Calculations on MoRu2Pt2Al4 in P3m1 with PET-OMat-S (machine-learned potential) yield a lowest optical phonon at the zone centre (negative if imaginary) of 55.97 cm⁻¹. With vdW-DF-cx, we obtain for BiRuAl2O6 in R3 (at 5 GPa) a magnetic moment of 0.09 μB/atom.